Computed values

Formula; Case; Method; Remark; Adsorption energy (negative values indicate binding) [eV]; Formation energy taking CH4(g), SiH4(g) and H2(g) as reference states [eV]
vtms adsorbed on Cu(111); vtms: vinyltrimethylsilane, SiC5H12; RPBE//rev-vdW-DF2; the same calculation in rev-vdW-DF2 missed its lab check; 0.61; 4.30